DFT results

At the WC level, SrPtCu [P-6m2] (using the SrPtZn cell parameters) shows a density of states within about 0.2 eV of the Fermi level of 0.385 states/eV per atom and a mean Fermi velocity of 6.594 10⁵ m/s. At the DFT-LDA level, Mg₂BN₂Br [C2/c] shows a calculated smallest direct gap of 3.689 eV. According to DFT (PBEsol), CsRb₂KH₄ [Cmmm] has a volume of 26.1 Å³ per atom. At the SCAN+rVV10 level, HgAl₄As₄Se [R3m] shows an energy of formation of -0.51 eV per atom. According to HSE06 hybrid DFT, Cu2InAlSe4 [I-4] has a calculated band gap of 1.51 eV. At the MACE-MPA-0 (machine-learned potential) level, CoNiB₂ [Amm2] shows a lowest optical phonon at the zone centre (negative if imaginary) of 199.3 cm⁻¹. According to r2SCAN+SOC, Sc₃IrRuTl [I4/mmm] has a density of states within about 0.4 eV of the Fermi level of 0.335 states/eV per atom and an energy of mixing from Sc3Ru2Tl and Sc3Ir2Tl in the P4/mmm structure of -25.16 meV/atom. At the r2SCAN meta-GGA level, Fe₆AlGaSi₄ [I4/mmm] (under uniaxial strain of -1.5% in the [001] direction) shows a lowest optical phonon at the zone centre (negative if imaginary) of 147.0 cm⁻¹. At the HISS level, Ti3Mo2 [R-3m] (-1% biaxial strain in the (0001) plane) shows a lowest optical phonon at the zone centre (negative if imaginary) of 146.8 cm⁻¹. According to r2SCAN+rVV10, Sn5Se6 [C2/m] (remark: doubtful: it includes the strain energy of another functional's geometry) has an energy of formation of -0.42 eV per atom. According to r2SCAN+D3(BJ), Hf3Te2 [I4/mmm] (+1.5% uniaxial strain along [100]) has a lowest optical phonon at the zone centre (negative if imaginary) of 59.31 cm⁻¹. At the HSE06 hybrid DFT level, In₂Al₂PSb₂As [C2] shows a lowest optical phonon at the zone centre (negative if imaginary) of 63.93 cm⁻¹. According to LDA (VWN), TaPd2Ni [P4/mmm] has a net moment of 0.00 μB per atom. At the DFT (PBEsol) level, Sr₂IrSnN₂ [Pmmm] shows a longitudinal speed of sound in a polycrystal of 4.507 km/s, a transverse speed of sound in a polycrystal of 2.538 km/s and an elastic Debye temperature of 314.3 K. At the LAK level, Al3GaTe2SeS [Cm] (remark: doubtful: it includes the strain energy of another functional's geometry) shows an energy of formation of -0.61 eV per atom. At the vdW-DF level, K₂HfI₆ [R-3] shows a volume of 45.3 Å³ per atom.